Simulation summary

formula; case; theory; remark; result
the reaction MoO2F2* → MoOF2* + O* on Mo(110) precovered with 14.3 Al per nm²; 1.12 nm² cell; rev-vdW-DF2; "this method missed its lab check on clean surfaces' barriers; an adsorbed state may be short-lived; it may split as it lands"; forward barrier Ea,fwd, referenced to the adsorbed reactant 0.40 eV
gaseous Mo(iPrCp); name: (isopropylcyclopentadienyl)molybdenum; G0W0@ωB97X-D3(BJ)//ωB97X-D3(BJ); not checked against measurements; "binding energy of occupied level 7, counted from the highest, with levels of like energy grouped 9.2 eV; binding energy of occupied level 8, counted from the highest, with levels of like energy grouped 9.5 eV; binding energy of occupied level 9, counted from the highest, with levels of like energy grouped 11.7 eV; binding energy of occupied level 10, counted from the highest, with levels of like energy grouped 11.7 eV; binding energy of occupied level 11, counted from the highest, with levels of like energy grouped 12.0 eV; binding energy of occupied level 12, counted from the highest, with levels of like energy grouped 12.9 eV"
free pair of neutral lutetium and rhenium atoms; lowest-energy electronic solution found, vs. two non-interacting atoms; scalar-relativistic CCSD(T); "not checked against measurements; lacks spin-orbit coupling, which matters here; less sure, as one determinant describes the pair poorly"; "E_int at R = 2 Å 0.113 eV; E_int at R = 2.2 Å -1.130 eV"
gas-phase dissociation TaCl4(Me-amd) → TaCl4 + Me-amd; Me-amd: N,N'-dimethylacetamidinato; ωB97M-V//ωB97X-D3(BJ); not checked against measurements; bond strength (BDE, 0 K) 4.00 eV
zincblende boron nitride; Si substitutional on B adjacent to a N vacancy, charge -1, spin 1/2, about C1 symmetry, nucleus: B with 3 N at 1.54 to 1.61 Å and 1 Si at 2.02 Å, 2.7 Å from the atom with the most spin; DD-PBE0 on HSE06 geometries; -; "¹¹B Fermi contact term A_iso 54.4 MHz; ¹¹B anisotropic hyperfine constant b (A∥ = a + 2b) 7.63 MHz; boron-11 quadrupole coupling constant (QCC) -1.99 MHz; Voronoi spin population of the atom 0.094 electrons"
amorphous In-Ga-O with In:Ga = 2:1; "O atom (bonded to 3 In and 1 Ga; 3.17 Å from the defect) at an O vacancy holding two H (charge 0; as two H on metals; the missing O was bonded to 2 In and 2 Ga; nearest metals In at 1.9 Å, Ga at 2.1 Å, In at 2.1 Å, Ga at 2.9 Å and Ga at 3.4 Å)"; r2SCAN meta-GGA; "not checked against measurements; a learned potential made the glass; includes a lasting rearrangement of the glass; with the core hole its sign may differ"; "O 1s XPS binding energy shift (initial-state approximation) referenced to the mean of all O sites in the defect-free film 0.22 eV; ΔEB(O 1s, initial state) with respect to the same site in the defect-free cell 0.04 eV"
α-quartz SiO2(0001) with 9.7 geminal silanols per nm² after addition of 0.7 HF per nm²; recoil ejection of SiF(OH) from the surface, SiF(OH) given 18.82 eV along the outward surface normal as one unit, bound by 2 Si-O bonds, Si 3.17 Å beneath the top atom, 1.44 nm² cell, T = 0 K, one MD run, leaving fragment counted as the kicked atoms and any ligands that stayed on them, without those that detached; r²SCAN molecular dynamics; may be off, as the trajectory didn't conserve energy well; "backward pull on the departing fragment at 138.2 fs -1.15 eV/Å; backward pull on the departing fragment at 175.55 fs 0.91 eV/Å; backward pull on the departing fragment at 218.84 fs -3.32 eV/Å; backward pull on the departing fragment at 251.13 fs -0.72 eV/Å; backward pull on the departing fragment at 281.71 fs 2.07 eV/Å"
amorphous Ga-Zn oxide (Ga:Zn = 1:5); "Zn atom (neighbours O at 2.00 and 2.08 Å; H at 1.72 Å; nearest metal Zn at 2.65 Å; 1.62 Å from the defect) at an O vacancy holding one H (charge -1; as H on metal; the missing O was bonded to 4 Zn; nearest metals Zn at 1.6 Å, Zn at 1.8 Å, Zn at 1.8 Å, Zn at 2.5 Å and Zn at 3.4 Å)"; r²SCAN ΔSCF; "not checked against measurements; a learned potential made the glass; metals trap two of the electrons, and in HSE06 such forms are almost never as stable as charge +1; without the cell's charged background, about 0.2 eV higher per unit of positive charge"; Zn 2p chemical shift in binding energy, referenced to the average of all Zn sites in the defect-free film 0.23 eV